DFT results

fluorite-type barium chloride, -0.75% uniaxial strain along [001]
functional: HSE06@PBE
calculated lowest direct band-gap energy E_dir: 6.871 eV

GaAl2 (P-3m1)
functional: r²SCAN
density of states within about 0.2 eV of the Fermi energy: 0.359 states/eV per atom
Fermi velocity averaged over the Fermi surface: 14.28 10⁵ m/s

ordered Al₀.₅Ga₀.₅N (P3m1)
functional: GGA-PBE
bulk modulus K: 183 GPa

Ni₂Zn₂OF₆ (Fd3̄m)
functional: r²SCAN
magnetization M: 0.0 μB/atom

Mo₃ReS₈ (Pmm2)
functional: vdW-DF-C09
formation energy from the elements: -1.1 eV atom⁻¹

ScAg₂Mg (Fm3̄m), -3.6% biaxial strain in the (110) plane
functional: PET-OMAD-S (machine-learned potential)
volume per atom: 18 A^3/atom

Hf2Zr3O10 (R-3m)
functional: MACE-MPA-0 (machine-learned potential)
volume per atom: 11 A^3/atom

PtPdSi2 (Pmc21), -1% uniaxial strain along [001]
functional: PET-MAD-S 1.6 (machine-learned potential)
volume per atom: 15 A^3/atom

ordered Sn₀.₂Si₀.₈C (R3m), at 12 GPa
functional: PW91
calculated bandgap energy: 0.9 eV

Ni₂₀Al₃B₆ (Fm3̄m)
functional: GGA-PBE
formation energy from the elements: -0.4 eV atom⁻¹

Ba₃ZrTi₂O₉ (P4mm), +1.2% uniaxial strain along [100]
functional: PET-OMat-S (machine-learned potential)
volume per atom: 14 A^3/atom

TaSiGe₂ (P4̄m2)
functional: DFT-LDA
remark: doubtful: the cell isn't fully relaxed
density of states within about 0.2 eV of the Fermi energy: 0.740 states/eV per atom
Fermi velocity averaged over the Fermi surface: 3.603 10⁵ m/s